When FeSi4P4 (space group P1) is calculated with r²SCAN, the bulk modulus is 120 GPa.
When dirhodium trioxide(II) is calculated with r²SCAN, the bulk modulus is 263 GPa.
We ran r²SCAN on Pt3Sb2 (space group Ibam) and found that its bulk modulus is 149 GPa.
When SmRuGe (space group P4/nmm) is calculated with r²SCAN, the bulk modulus is 96 GPa.